a-InGaZnO4 functionalized with OH at 6.9 groups/nm², intact adsorbed SiHCl3, θ = 0.86 nm⁻² by r2SCAN on r2SCAN+rVV10 geometries (remark: one small patch, and a learned potential made the glass; the surface is metastable, as it has a lower form; at best metastable, as a reacted form is lower; a bond of the surface opens) -> shift of the vacuum level by the adsorbate (relative to the adsorbate-free surface) 0.62 eV
TaN in Fm-3m, no. 225, under [110] uniaxial tensile stress by r²SCAN (remark: in r2SCAN the structure is unstable, or nearly so, even before it's strained) -> transverse strain (perpendicular to the load and to [001], at 7.5% tensile strain) -5.2 %
complex of one oxygen vacancy and 2 hydrogen atoms near the a-Al2O3/a-InGa3Zn2O8 interface, within non-crystalline Al2O3, 0.4 Å from interface no. 2 by HSE (remark: one site in one model) -> net spin moment (charge state 0) 0.00 μB
the aqueous cleavage of the Si-N bond of Si(NHSiH3)2(NH2)-NH2 (a cluster model of silicon nitride) by HF with H3O⁺, 3 further explicit waters, etchant at 1 mol/L, its parts already together, associative path by ωB97M-V/C-PCM//B3LYP-D4 (remark: this method missed its lab check; the change with temperature is unreliable; rough, as its top isn't a saddle; ωB97M-V's Si-N barriers are far below those from measured etch rates) -> log10 of the Eyring rate per bond in s⁻¹ (80 °C, 1 mol/L of preassociated etchant) 8.3
bare Pt(111) slab, one impact of a neutral 14.3 eV Xe atom, projectile launched 45° from the normal, aimed to miss one top-layer platinum atom by 0.44 Å and another by 1.89 Å, 0 K substrate, depths taken from the highest host atom, negative above it by r2SCAN molecular dynamics (remark: one trajectory, not a mean) -> kinetic energy of the slab (at 1.3 fs) 0.00 eV, kinetic energy of the slab (at 16.5 fs) 0.00 eV, kinetic energy of the slab (at 30.6 fs) 0.00 eV, kinetic energy of the slab (at 44.8 fs) 0.00 eV, kinetic energy of the slab (at 59.1 fs) 0.01 eV, kinetic energy of the slab (at 74 fs) 0.16 eV
a shorted capacitor of tetragonal (P4mm) BaTiO3 (001) between RuO2-ended SrRuO3(001) electrodes, 17 cation planes thick, ending in BaO, cubic perovskite SrRuO3 strained to fit the film, abrupt single-domain model, with Pb in place of all the outermost cations at its top interface, polarized toward the top interface by RPBE on r2SCAN+rVV10 geometries (remark: not checked against measurements; sensitive to spin; a band edge may be pinned at the Fermi level; sensitive to spin in the reference capacitor) -> shift of the top interface's electron barrier from the stoichiometric interface's 0.04 eV
PF3 on the Co/Si-terminated CoSi(100) surface at an initial Si adatom coverage of 15.4 nm⁻², A = 1.17 nm² by RPBE//rev-vdW-DF2 (remark: the same calculation in rev-vdW-DF2 missed its lab check on clean surfaces) -> adsorption energy (negative if bound) 0.28 eV, change in adsorption energy from the clean surface (positive if weaker) 1.58 eV
Si vacancy on Ni/Si-terminated fluorite NiSi2(110), ideal bulk-truncated surface by RPBE + transition-state theory with r2SCAN vibrations (remark: the same calculation in r2SCAN missed its lab check on pure metals' adatoms; this ideal face wouldn't be stable in equilibrium) -> log10 of the defect's own diffusion coefficient in cm²/s at 300 °C (across [-110]) -9.9
bare NiAl(110), etch step HF(g) → F (on 1 Al) + H (on 1 Al and 2 Ni) (HF breaking its H-F bond), 0.92 nm² cell by r2SCAN+rVV10 -> Bader charge of the reacting F atom at the transition state -0.81 e, Bader charge of the reacting H atom at the transition state 0.35 e
TaAs in I41md, no. 109, free-standing 0.43 nm diameter [110] nanowire, 4 atoms per unit cell, composition Ta2As2, T = 300 K, transport along the wire axis by PBEsol on rescaled r2SCAN geometries (remark: not checked against measurements) -> ballistic conductance 2.00 G₀, ballistic conductance per cross-sectional area 1.10 ×10¹⁵ S/m², ratio to the bulk's ballistic conductance per area 25.1, ratio to the bulk's conductivity (at the same constant relaxation time) 30.7, share of the ballistic conductance in the better-conducting spin channel 50 %
CH3C(CH2)(CH3)N/Mo(110) by rev-vdW-DF2 -> net Bader charge on the adsorbate -1.29 e, work function change on adsorption (one adsorbate per 1.12 nm²) -0.57 eV, highest harmonic wavenumber of the adsorbate 3014 cm-1
(0001) face of bare ruthenium, ordered monolayer of the alcohol C12H26O (R-OH → RO* + ½ H2, R = dodecyl), surface density 3.97 molecules per nm², 1 in each cell by rev-vdW-DF2 (remark: this kind of calculation missed its lab check; such changes were mostly too negative) -> change in work function on coating -2.04 eV
the reactant complex of the gas-phase reaction MoO2Br2 + Si(OH)2(OSiH3)2 → MoO2(OSi(OH)(OSiH3)2)Br + HBr, singlet; second reactant: a molecular model of a geminal silanol; surface modeled: silica by ωB97X-D3(BJ) -> entropy at 298 K and 1 bar relative to the separated reactants -195.1 J/(mol K), total Hirshfeld charge on the first reactant's atoms -0.04 e
amorphous phase of In-Ga-Zn-O with 2:1:2 cation stoichiometry, In atom (neighbours O at 2.06, 2.07, 2.09, 2.21 and 2.31 Å; nearest metal Zn at 2.92 Å; 5.73 Å from the defect) at an O vacancy holding one H (charge 0; as H on metal; the missing O was bonded to 1 In, 1 Ga and 1 Zn; nearest metals Ga at 1.8 Å, Zn at 1.9 Å, In at 2.7 Å, Zn at 3.0 Å and Zn at 3.3 Å) by r²SCAN (remark: not checked against measurements; a learned potential made the glass; it may ionize in a larger cell; this method's Ga and In couplings were 30 to 70% too small in two measured radicals; the isotropic part lacks core polarization; this form is never the stable one in HSE06) -> isotropic ¹¹⁵In hyperfine coupling 140 MHz, principal ¹¹⁵In hyperfine value (smallest in size) 136 MHz, principal ¹¹⁵In hyperfine value (middle in size) 137 MHz, principal ¹¹⁵In hyperfine value (largest in size) 146 MHz
surface reaction CHNH_ads → CH_ads + NH_ads on CoSi2(111), Si termination by r2SCAN+rVV10//rev-vdW-DF2 (remark: not checked against measurements) -> reaction energy (each species adsorbed separately) 1.09 eV
Si(111), with one F on each top Si atom, etch step (*Si)3SiF + CF3(g) → (*Si)2SiF(CF3) + *Si• (CF3• breaking the Si-Si back bond), 1.15 nm² cell by RPBE//r2SCAN+rVV10 (remark: not checked against measurements) -> adsorption energy before reaction (negative if bound) 0.15 eV, reaction energy (from the separated reactants to the product, at the best site found) 0.58 eV